* clean m-HfO2(-111), C atom (bonded to 3 H and C; one of 6 alike) of intact adsorbed SiH2(NHtBu)2, coverage 0.76 per nm²: HSE06 ΔSCF on r2SCAN+rVV10 geometries (remark: its lab check passed, but had no case like this; at best metastable, as a reacted form is lower) C 1s core-level binding energy (CLBE, from the surface's pre-adsorption vacuum level, aligned to one measured peak) 289.98 eV
* SiO2(101) (α-cristobalite, single SiOH: 4.9 nm⁻²), C atom (in a molecule with no bond to the surface; bonded to 3 H and O; one of 3 alike) of intact adsorbed SiMe(OMe)3, coverage 0.61 per nm²: HSE06 ΔSCF on r2SCAN+rVV10 geometries (remark: its lab check passed, but had no case like this) C 1s core-level binding energy (CLBE, from the surface's pre-adsorption vacuum level, aligned to one measured peak) 292.60 eV